| Formula | Case | Method | Remark | Initial-state Ga 1s core-level shift (CLS) from the mean Ga binding energy in the defect-free film [eV] | Initial-state ΔBE(Ga 1s) vs. the same atom without the defect [eV] |
|---|---|---|---|---|---|
| amorphous indium gallium oxide with an atomic In:Ga ratio of 2:1 | Ga atom (neighbours O at 1.87, 1.89, 1.95 and 1.98 Å; H at 1.93 Å; nearest metal In at 3.03 Å; 1.93 Å from the defect) at an O vacancy with one H 2.6 Å away (charge -1; as H on metal; the missing O was bonded to 3 In and 1 Ga; the metals nearest to the vacant site are In at 1.7 Å, Ga at 2.2 Å, In at 2.2 Å, Ga at 2.5 Å and Ga at 3.5 Å) | r²SCAN | not checked against measurements; a learned potential made the glass; metals trap two of the electrons, and in HSE06 such forms are almost never as stable as charge +1; without the cell's charged background, about 0.2 eV higher per unit of positive charge; with the core hole its sign may differ | 0.49 | 0.56 |
| amorphous In-Ga-Zn oxide (In:Ga:Zn = 10:1:1) | Ga atom (bonded to 4 O and 1 H; to 4 O without the defect; 1.64 Å from the defect) at an O vacancy holding two H (charge 0; as two H on metals; the missing O was bonded to 2 Ga and 1 Zn; nearest metals Ga at 1.6 Å, Ga at 2.1 Å, Zn at 2.1 Å, Ga at 3.2 Å and In at 3.5 Å) | r²SCAN | not checked against measurements; a learned potential made the glass; includes a lasting rearrangement of the glass; with the core hole its sign may differ | 0.01 | 0.29 |
| amorphous In-Ga oxide (In:Ga = 1:2) | Ga atom (bonded to 5 O; to 4 O without the defect; 3.08 Å from the defect) at an O vacancy (charge +2; the missing O was bonded to 2 Ga; nearest metals Ga at 1.9 Å, Ga at 2.7 Å, Ga at 2.8 Å, In at 2.8 Å and Ga at 3.1 Å) | r²SCAN | not checked against measurements; a learned potential made the glass; without the cell's charged background, about 0.2 eV higher per unit of positive charge; with the core hole its sign may differ | 0.01 | -0.18 |
| amorphous In-Ga-Zn oxide (In:Ga:Zn = 3:1:1) | Ga atom (neighbours O at 1.81, 1.83, 1.89 and 1.91 Å; nearest metal Ga at 2.63 Å; 2.86 Å from the defect) at an O vacancy (charge +2; the missing O was bonded to 2 In, 1 Ga and 1 Zn; nearest metals Zn at 2.3 Å, In at 2.5 Å, In at 2.7 Å, Ga at 2.9 Å and In at 3.1 Å) | r²SCAN | not checked against measurements; a learned potential made the glass; without the cell's charged background, about 0.2 eV higher per unit of positive charge; with the core hole its sign may differ | 0.23 | 0.49 |